Calculated properties

When PrCo₃O₆ in No. 8 is calculated with r2SCAN (remark: 4f moments left out), the magnetic moment is 0.00 μB/atom.